Task: estimate the HSE06 ΔSCF on r2SCAN+rVV10 geometries result for a C atom (in C2H6In; bonded to 3 H and In; C-In 2.15 Å) of the adsorbed product of the step O-H* + InMe3 → O-InMe2* + CH4 on amorphous Al2O3 with 7.2 OH per nm² (coverage 0.90 per nm²) (remark: not checked against measurements; one small patch, and a learned potential made the glass; the surface is metastable, as it has a lower form; the product may have lower forms).
Answer: ΔEB(C 1s) relative to gas-phase TMIn (C bound to 3 H and In) 0.18 eV

Q: What does r2SCAN ΔSCF on r2SCAN+rVV10 geometries give for a C atom (in C8H21HfO4; bonded to 3 H and C; C-C 1.51 Å; one of 2 alike) of reacted Hf(OEt)4 (turned into C8H21HfO4 (with H from the slab, on O)) on OH-terminated α-cristobalite SiO2(101) bearing 4.9 single Si–OH groups per square nanometer (coverage 0.61 per nm²) (remark: not checked against measurements; other products may be lower)?
A: The core-level C 1s binding-energy shift (relative to C bonded to 3 H and C in gaseous Hf(OEt)4) is 0.04 eV.

Task: estimate the HSE06 ΔSCF on r2SCAN+rVV10 geometries result for a C atom (bonded to F and 2 C; one of 2 alike) of intact adsorbed hexafluorobutadiene on bare Si0.5Ge0.5(100), with buckled dimers (p(2×2)) (coverage 0.82 per nm²) (remark: not checked against measurements; one random arrangement of the alloy; less sure, as electrons probably drifted into a level that the hole pulls down).
Answer: core-level C 1s binding-energy shift relative to C bonded to 2 C and F in gaseous C4F6 -2.35 eV

Task: estimate the HSE06 ΔSCF on r2SCAN+rVV10 geometries result for a C atom (bonded to 3 H and N; one of 6 alike) of intact adsorbed ZrCp(NMe2)3 on (-111)-oriented monoclinic HfO2 after surface hydroxylation (2.3 × 10¹⁴ terminal and 2.3 × 10¹⁴ bridging OH groups/cm²) (coverage 0.76 per nm²) (remark: not checked against measurements).
Answer: C 1s core-level shift relative to C bonded to 3 H and N in gas-phase ZrCp(NMe2)3 0.09 eV

Q: What does HSE06 ΔSCF on r2SCAN+rVV10 geometries give for a C atom (bonded to O and Co, and to O of the surface) of intact adsorbed CoCp(CO)2 on bare monoclinic ZrO2(-111) (coverage 0.75 per nm²) (remark: not checked against measurements; less sure, as electrons probably drifted into a level that the hole pulls down)?
A: The core-level C 1s binding-energy shift (relative to C bonded to O and Co in gaseous CoCp(CO)2) is -1.00 eV.